Calculated properties

| compound | case | method | remark | rate coefficient for ionization by electron impact (Maxwell–Boltzmann distribution, k_BT_e = 2 eV) [m³/s] | rate coefficient for ionization by electron impact (Maxwell–Boltzmann distribution, k_BT_e = 3 eV) [m³/s] | rate coefficient for ionization by electron impact (Maxwell–Boltzmann distribution, k_BT_e = 5 eV) [m³/s] | rate coefficient for ionization by electron impact (Maxwell–Boltzmann distribution, k_BT_e = 10 eV) [m³/s] |
|---|---|---|---|---|---|---|---|
| gaseous YEt2(OH) | name: diethyl(hydroxo)yttrium | binary-encounter-Bethe (BEB) theory on Hartree-Fock orbitals with an ωB97M-V threshold | not checked against measurements | 8.6e-16 | 5.2e-15 | 2.8e-14 | 1.3e-13 |
| gaseous NiCl(NH2) | name: amidochloronickel | binary-encounter-Bethe (BEB) theory on G0W0 levels//ωB97X-D3(BJ) | not checked against measurements | 2.2e-16 | 1.9e-15 | 1.2e-14 | 6.3e-14 |
| gaseous TaH5 | name: tantalum pentahydride | binary-encounter-Bethe (BEB) theory on G0W0 levels//ωB97X-D3(BJ) | not checked against measurements | 2.2e-16 | 2e-15 | 1.3e-14 | 6.4e-14 |
| gaseous Ru(allyl)I | name: (allyl)iodoruthenium | binary-encounter-Bethe (BEB) theory on G0W0 levels//ωB97X-D3(BJ) | not checked against measurements | 1.3e-15 | 8.2e-15 | 4.1e-14 | 1.7e-13 |
| gaseous NMe3 | name: trimethylamine | binary-encounter-Bethe (BEB) theory on G0W0 levels//ωB97X-D3(BJ) | not checked against measurements | 3e-16 | 2.2e-15 | 1.4e-14 | 7.8e-14 |
| gaseous HfCl3(OMe) | name: trichloro(methoxo)hafnium | binary-encounter-Bethe (BEB) theory on G0W0 levels//ωB97X-D3(BJ) | not checked against measurements | 2.9e-16 | 3e-15 | 2.3e-14 | 1.3e-13 |
| gaseous Fe(dmbd) | name: (2,3-dimethylbutadiene)iron | binary-encounter-Bethe (BEB) theory on G0W0 levels//ωB97X-D3(BJ) | not checked against measurements | 1.4e-15 | 7.4e-15 | 3.6e-14 | 1.6e-13 |
| gaseous RuFCl | name: chlorofluororuthenium | binary-encounter-Bethe (BEB) theory on G0W0 levels//ωB97X-D3(BJ) | not checked against measurements | 1.9e-16 | 1.8e-15 | 1.2e-14 | 6.6e-14 |